DFT results

At the DFT-PBEsol level, KCdP (P-6m2, #187) (remark: without LO-TO splitting) shows a highest zone-center phonon of 281 cm⁻¹.
At the r2SCAN+D3(BJ) level, ZrSnS<sub>2</sub>Te<sub>2</sub> (P3m1, #156) ([11-20] axis strained uniaxially by +0.75%) (remark: without LO-TO splitting) shows a highest zone-center phonon of 301 cm⁻¹.
According to r2SCAN+D3(BJ)-ATM, Cs<sub>2</sub>NaGaBr<sub>6</sub> (Fm-3m, #225) (remark: without LO-TO splitting) has a highest zone-center phonon of 182 cm⁻¹.
According to DFT-HSE06, Ti<sub>3</sub>FeAl<sub>4</sub> (P4/mmm, #123) (lattice fixed to that of Mn<sub>3</sub>FeAl<sub>4</sub>) (remark: doubtful: it relaxed to a cell whose proportions differ from the given one's by over 8%; without LO-TO splitting) has a highest zone-center phonon of 435 cm⁻¹.
At the DFT-PBEsol level, TaPd (P4/mmm, #123) (remark: without LO-TO splitting) shows a highest zone-center phonon of 182 cm⁻¹.
According to DFT-PBEsol, YPtAuAg (I-4m2, #119) (uniaxially strained by +1% along [001], zero transverse strain) (remark: without LO-TO splitting) has a highest zone-center phonon of 191 cm⁻¹.
At the DFT-r2SCAN level, Sc<sub>2</sub>Te (I4/mmm, #139) (remark: without LO-TO splitting) shows a highest zone-center phonon of 287 cm⁻¹.
According to DFT-PBEsol, CuAl (P4/mmm, #123) (remark: without LO-TO splitting) has a highest zone-center phonon of 252 cm⁻¹.
According to N12, Ti<sub>6</sub>InBi (Pm-3, #200) (remark: without LO-TO splitting) has a highest zone-center phonon of 279 cm⁻¹.
According to PET-OMat-S (machine-learned potential), BaCaBeSb<sub>2</sub> (Cmc2<sub>1</sub>, #36) (ε<sub>biax</sub> = +1.6% in the (100) plane, all other strains zero) (remark: without LO-TO splitting) has a highest zone-center phonon of 329 cm⁻¹.
At the DFT-PBEsol level, SnSi<sub>4</sub> (R-3m, #166) (remark: without LO-TO splitting) shows a highest zone-center phonon of 483 cm⁻¹.
At the DFT-HSE06 level, L12 Ag<sub>3</sub>In (sheared by +2.25% between the [001] and [110] axes) (remark: without LO-TO splitting) shows a highest zone-center phonon of 146 cm⁻¹.
According to r2SCAN+D3(BJ), Ti3S2Se4 (P3m1) (on the lattice of Zr3S2Se4) (remark: without LO-TO splitting) has a highest zone-center phonon of 303 cm⁻¹.
At the DFT-PBEsol level, Al<sub>4</sub>AsSb<sub>3</sub> (R3m, #160) (remark: without LO-TO splitting) shows a highest zone-center phonon of 353 cm⁻¹.
At the PET-OMAD-S (machine-learned potential) level, LaTaSi<sub>3</sub> (P6<sub>3</sub>/mmc, #194) (remark: without LO-TO splitting) shows a highest zone-center phonon of 498 cm⁻¹.
At the DFT-PBEsol level, NbFe<sub>2</sub>In (Fm-3m, #225) (biaxially strained by +2% in the (110) plane) (remark: without LO-TO splitting) shows a highest zone-center phonon of 253 cm⁻¹.